Computed values

VCu2 in Immm, orthorhombic was studied in PBEsol (remark: without LO-TO splitting), where its highest Γ-point phonon frequency equals 266 cm-1.
Within PET-OMAD-S (machine-learned potential), NbSi3C4 in R3m (remark: without LO-TO splitting) is found to have a highest Γ-point phonon frequency of 837 cm-1.